Computed values

Within DFT-HSE06, an O vacancy near the interface of Hf0.5Zr0.5O2/SiO2 on Si(001) (3.7 Å into the amorphous Hf0.5Zr0.5O2 from interface 3, the second interface of SiO2 with Hf0.5Zr0.5O2, at a site bonded to 2 Hf + 1 Zr) (remark: one site in one model; a lower structure may be missing; this method missed its lab check; includes rebonding) is found to have an offset ΔQ of the potential energy minima in the configuration coordinate diagram, +2/0 of 18.6 amu^½ Å.